amorphous SiO2 with 4.1 OH per nm², reaction O-[C3H9Si]* + SiH(NMe2)3 → O-SiH(NMe2)2* + [C3H9Si]NMe2 (SiH(NMe2)3 = tris(dimethylamino)silane) at a full inhibitor layer of (dimethylamino)trimethylsilane (bound by SiMe3(NMe2) + H* → SiC3H9* + C2H7N; 2.8 per nm²), 1.45 nm² cell, gas at 10 Pa / transition-state theory on optB88-vdW//r2SCAN+rVV10 (remark: not checked against measurements; one patch of a glass that a learned potential made; the slab has a lower form; with estimated vibrations) / log10 of the net rate per site in s⁻¹, ignoring competing reactions (150 °C): -27.8 / log10 of the net rate per site in s⁻¹, ignoring competing reactions (250 °C): -23.1 / log10 of the net rate per site in s⁻¹, ignoring competing reactions (350 °C): -20.0